Calculated properties

Crystal; Symmetry; Case; observed; Method; Remark; Result
AlInGa2SbAs3; Pm; -; -; r²SCAN; -; "hole mass (harmonic mean over directions) 0.129 m_e; energy of mixing from AlInGa2Sb4 and AlInGa2As4 in the Pm structure 3.990 meV/atom"
PtS4Se2Sn2; P-3m1, no. 164; P at the S position (next to 3 Sn), site fraction 1/16; -; rev-vdW-DF2; doubtful: the moment doesn't fit the electron count, so bands are partly filled on this k-mesh; computed gap between filled and empty levels 0.000 eV
wurtzite indium monoantimonide(11-20) surface; P63mc, no. 186; 4.7 Å thick film; bulk InSb (cubic, F-43m): band gap 0.18 eV (300 K); PBE; -; computed band gap 1.40 eV
Al2LiNaS4(11-20) surface; P3m1, no. 156; 9.6 Å thick film; -; PBE+D3; -; ionization potential 5.83 eV
AgCuTi2(110) surface; P4mm, no. 99; 4.5 Å thick film; -; PBEsol; -; work function 4.25 eV
orthorhombic iridium monosilicide; -; Ga at the Si position, site fraction 1/16; -; PBE; -; "lattice constant a 5.617 Å; lattice constant b 3.221 Å; lattice constant c 6.380 Å; mean distance from the doped site to its 8 nearest neighbours 2.625 Å; change in volume per atom 0.135 %"
MoTi(010) surface; Cmmm, no. 65; 6.9 Å thick film; -; LDA; -; density of states within about 0.2 eV of the Fermi level 1.190 states/eV per atom
GaMn3(0001) surface; P63/mmc, no. 194; 4.0 Å thick film; -; LDA; -; "density of states within about 0.2 eV of the Fermi level 1.230 states/eV per atom; spin polarisation near the Fermi level 21.62 %; largest spin moment on one atom 0.214 μB"